Computed values

With PBEsol on r2SCAN geometries, we obtain for the γ-line for a rigid shift of 1/2[1-10] on the (111) plane of cubic cobalt disilicide (space group Fm-3m) (interlayer gap 1.49 Å at the cut, equibiaxial compressive strain of 2% within the slip plane) (remark: not checked against measurements) a γus (normal and lateral relaxation) of 1626 mJ/m².
Calculations on the γ-line for a rigid shift of 1/2[1-10] on the (111) plane of cubic scandium trialuminide (space group Pm-3m) (glide-plane interlayer distance 2.43 Å, stretched 3% perpendicular to the slip plane, enthalpy at that constant normal stress) with RPBE on r2SCAN geometries (remark: not checked against measurements) yield a γus (normal and lateral relaxation) of 464 mJ/m².
With r²SCAN, we obtain for the γ-line for a rigid shift of 1/3[11-20] on the (0001) plane of hexagonal vanadium aluminium carbide (space group P6_3/mmc) (d = 2.16 Å between the atomic planes on either side of the cut) (remark: not checked against measurements; this method probably overstates the magnetism) an unstable stacking-fault energy, relaxed only along the normal of 1783 mJ/m², a fraction of the full slip at which the generalized stacking fault energy peaks, relaxed only along the normal of 0.5 and an ideal shear strength (atoms relaxed only normal to the slip plane) of 19.66 GPa.
Calculations on the γ-line for a rigid shift of 1/2[1-10] on the (111) plane of cubic zinc monoselenide (space group F-43m) (slip between the closely spaced atomic planes (glide set)) with r²SCAN (remark: not checked against measurements) yield a γus (normal and lateral relaxation) of 714 mJ/m² and a u_max/u_slip on the γ-line, relaxed both normal to the plane and sideways of 0.25.
With LDA on r2SCAN geometries, we obtain for the γ-line for a rigid shift of 1/2[1-10] on the (111) plane of cubic zinc telluride (space group F-43m) (shuffle set) (remark: not checked against measurements) a γus (normal and lateral relaxation) of 673 mJ/m².
With r²SCAN, we obtain for the γ-line for a rigid shift of 1/3[-12-10] on the (10-10) plane of hexagonal zirconium (space group P6_3/mmc) (2% in-plane biaxial tension (strain)) (remark: not checked against measurements) a γus (normal and lateral relaxation) of 305 mJ/m² and a u_max/u_slip on the γ-line, relaxed both normal to the plane and sideways of 0.61.
Calculations on slip by 1/6[11-2] on (111) in Cu (space group Fm-3m) (beside an intrinsic fault, as in twinning) with r²SCAN (remark: not checked against measurements) yield an unstable stacking energy measured from the perfect lattice, with relaxation only perpendicular to the slip plane of 213 mJ/m², a fraction of the full slip at which the generalized stacking fault energy peaks, relaxed only along the normal of 0.5, an ideal shear strength (atoms relaxed only normal to the slip plane) of 3.50 GPa and a γ at the end point of the slip curve, zero at the perfect crystal, atoms relaxed only perpendicular to the slip plane of 50.9 mJ/m².
Calculations on slip by 1/2[1-10] on (111) in BN (space group F-43m) (in the shuffle set, under 3% tensile strain along the plane's normal, counting the work against that constant stress) with LDA on r2SCAN geometries (remark: not checked against measurements; the crystal is soft or unstable, so it depends on the cell's height) yield a γus (normal and lateral relaxation) of 6070 mJ/m².